| Formula | System | Method | Remark | Interatomic distance from the attacked Si center to the leaving-group F [Å] | Si···Br separation of the attacked centre and the guest molecule's Br [Å] | Distance between the Br of the molecule and the transferred H [Å] | r(leaving F···transferred H) [Å] |
|---|---|---|---|---|---|---|---|
| fluorosilicate glass (SiOF) with 7 atomic percent fluorine (model composition Si36F8O68) | reaction Si-F + HBr → Si-Br + HF of one molecule with one Si-F bond, at one 1.58 Å bond picked as typical, with the attacked Si bonded to F at 1.58, O at 1.60, O at 1.62 and O at 1.62 Å, and the leaving F to 1 Si, with the molecule beside it, before it reacts | r2SCAN+rVV10 | the glass is a bond-switching model | 1.58 | 4.17 | 1.42 | 2.58 |